We ran ωB97M-V//ωB97X-D3(BJ) on the gas-phase dissociation InH2(NEtMe)⁻ → InH2 + NEtMe⁻ (remark: not checked against measurements) and found that its dissociation energy at 0 K is 2.54 eV.